{"compound": "ordered Hf₀.₅Zr₀.₅V₂", "space_group": "Cm, #8", "method": "r²SCAN", "avg. NN distance at the Hf site (16 neighbors) [Å]": 3.061}